Calculated properties

At the DFT-r2SCAN level, trigonal Pd2AgH2 [P3m1] shows a density of 9.72 g/cm³, an energy above competing phases of 11 meV/atom and a states at Fermi level of 0.25 per eV per atom.
According to DFT-r2SCAN, cubic YRh2In [Fm-3m] has a net moment of 0.00 μB per atom.
At the r²SCAN+rVV10, for the best-conducting or the mean polarisation level, monoclinic NbSe3 [P21/m] shows an energy of the lowest plasmon for the best-conducting or the mean polarisation of 20.98 eV.
At the DFT-r2SCAN level, tetragonal ScTaSn [I4/mmm] (remark: the magnetic order is undecided) shows a net moment of 0.07 μB per atom.
At the r²SCAN+rVV10 level, trigonal Mg2AsI [P3m1] shows a volume of 26.4 Å³ per atom.
At the DFT-r2SCAN level, orthorhombic CaIrB [Cmce] shows a volume of 18.0 Å³ per atom.
At the DFT-r2SCAN level, cubic TlHgTaF6 [F-43m] shows a density of 5.36 g/cm³, an energy above competing phases of 57 meV/atom and a cohesive energy of 4.55 eV/atom.
According to r²SCAN+rVV10, CdZn3O4 [Pmn21] has a net moment of 0.00 μB per atom.
According to DFT-r2SCAN, NaBa2AuO4 [P4/mmm] has a density of 6.91 g/cm³, an energy above competing phases of -36 meV/atom and a cohesive energy of 4.45 eV/atom.
At the DFT-HSE06 level, Sr2BN2(N3) [C2/m] (remark: without LO-TO splitting) shows a top optical phonon of 2175 cm⁻¹.
At the DFT-r2SCAN level, hexagonal PrPd2Al3 [P6/mmm] shows a resistivity at 300 K of a square wire 8 nm wide in r2SCAN of 26.4 μΩ cm.
According to DFT-r2SCAN, tetragonal LuNiIrB2 [I-4m2] has a volume of 11.8 Å³ per atom.